{"compound": "FeF2", "space_group": "C2/m", "method": "r²SCAN+U", "total magnetic moment per atom [Bohr magnetons per atom]": 0.44, "lab value": "FeF2 (amorphous): saturation moment per atom = 1.3 μB (film, approximate; saturated at high field, below 21 K, magnetization)"}
{"compound": "CuGaGeS4", "space_group": "I-4", "method": "DFT (r2SCAN)", "formation enthalpy [eV per atom]": -0.58}